Computed values

scalar-relativistic r2SCAN predicts that a free pair of neutral arsenic and tellurium atoms (lowest electronic state located, positive if the negative end points away from Te) has an electric dipole moment at an internuclear distance of 1.4 Å of 0.78 D, an electric dipole moment at an internuclear distance of 1.5 Å of 0.82 D, an electric dipole moment at an internuclear distance of 1.6 Å of 0.84 D, an electric dipole moment at an internuclear distance of 1.8 Å of 0.76 D, an electric dipole moment at an internuclear distance of 2 Å of 0.53 D and an electric dipole moment at an internuclear distance of 2.2 Å of 0.20 D.
r2SCAN gives an O atom (bonded to 1 In, 1 Ga and 1 Zn; 3.86 Å from the defect) at interstitial H (charge -1; as a hydroxyl; nearest metals In at 2.3 Å, Ga at 2.5 Å, In at 2.5 Å, Ga at 2.8 Å and Zn at 3.0 Å) in InGaZnO₄ (amorphous, quench rate = 3 K/ps) (remark: not checked against measurements; a learned potential made the glass; metals trap two of the electrons, and in HSE06 such forms are almost never as stable as charge +1; without the cell's charged background, about 0.2 eV higher per unit of positive charge; with the core hole its sign may differ) an O 1s binding energy shift in the initial-state approximation, relative to the O mean in the pristine film of 0.09 eV and an initial-state ΔBE(O 1s) vs. the same atom without the defect of -0.01 eV.